| Crystal | System | Functional | Remark | Binding energy E_b of the iodine 3d5/2 level with respect to the vacuum level of the surface without adsorbates (calibrated to one measured line) [eV] |
|---|---|---|---|---|
| bare anatase TiO2(101) | I atom (in H2ISi; bonded to Si, and to Ti of the surface) of reacted SiH2I2 (split into H2ISi (on O and Ti) and I (on Ti)), coverage 0.86 per nm² | r2SCAN ΔSCF on r2SCAN+rVV10 geometries | its lab check passed, but had no case like this; other products may be lower | 625.63 |